## pristine (100) surface of TiN, reaction [C2H5S2]* + MoCl5 → Cl* + [C2H5S2]MoCl4* at a full inhibitor layer of 1,2-ethanedithiol (bound by ethanedithiol → C2H5S2* + ½ H2; 3.4 per nm²), surface cell area 1.78 nm²
r²SCAN+rVV10 results
remark: not checked against measurements; its electronic state is in doubt; the adsorbed precursor is ionized, so this holds only at about one per cell; the reference layer relaxed to a lower form
activation barrier from the adsorbed state: 0.72 eV

## bare Co(0001) slab, reaction C2H5O* + H2O → EtOH + OH* at a full inhibitor layer of ethanol (bound by EtOH → C2H5O* + ½ H2; 5.4 per nm²), surface cell area 1.47 nm²
r²SCAN+rVV10 results
remark: this method missed its lab check on layers' densities and losses; includes a rearrangement of the surface; the top comes before the co-reactant splits
activation barrier from the adsorbed state: 0.22 eV